Q: What does LAK on r²SCAN geometries give for an H atom (neighbours Zn at 1.78 Å (which has 3 O), Zn at 1.85 Å (5 O), In at 2.28 Å (5 O); nearest O at 2.83 and 2.92 Å) at an O vacancy holding one H (charge +1; as H on metal; the missing O was bonded to 2 In and 2 Zn; nearest metals Zn at 2.0 Å, Zn at 2.0 Å, In at 2.1 Å, Zn at 3.2 Å and Ga at 3.3 Å) in a-InGaZnO4 cooled at a rate of 270 × 10¹² K/s (remark: such values missed their lab check, which had only other elements; a learned potential made the glass; includes a lasting rearrangement of the glass)?
A: The ²H C_Q is 0.038 MHz and the electric-field-gradient (EFG) asymmetry η is 0.66.